compound & system & method & remark & result \\
\hline
amorphous SiO$_2$ with a surface OH density of 4.1 nm⁻² & reaction (O)2SiH(NMe2)* + H2O → (O)2SiH(OH)* + HNMe2 (co-reactant's ligand exchange; following O-H* + SiH(NMe2)3 → O-SiH(NMe2)2* + HNMe2 and then O-H* + O-SiH(NMe2)2* → (O)2SiH(NMe2)* + HNMe2; the grafted Si is bonded to two O of the surface), 1.45 nm² surface cell & r²SCAN+rVV10 & this method missed its lab check on barriers; one patch of a glass that a learned potential made & activation barrier (from the adsorbed state) 0.70 eV; transition-state energy (relative to the separated reactants) 0.10 eV; reverse barrier (from the adsorbed products) 1.23 eV; overall barrier (largest rise from any state to a later one, desorption included) 0.74 eV \\
Si(111), with one H on each top Si atom & etch step (*Si)3Si(OCH3) + HF(g) → (*Si)2SiF(OCH3) + *SiH (HF breaking the Si-Si back bond), 1.15 nm² cell & HSE06-D3(BJ)//r²SCAN+rVV10 with a CCSD(T) cluster correction & r2SCAN+rVV10 missed its lab check on barriers & activation barrier (from the adsorbed state) 2.29 eV; transition-state energy (relative to the separated reactants) 1.92 eV; reverse barrier 2.37 eV \\
otherwise H-covered Ge(001) with a (2×1) reconstruction & reaction GeCl4(g) → GeCl3* + Cl* (dissociative adsorption) at the two atoms of one dimer (bare Ge and bare Ge), surface cell area 2.56 nm² & RPBE//r²SCAN+rVV10 & r2SCAN+rVV10 missed its lab check on barriers & activation barrier (from the adsorbed state) 0.17 eV; transition-state energy (relative to the separated reactants) 0.46 eV; reverse barrier 1.80 eV; overall barrier (largest rise from any state to a later one) 0.46 eV \\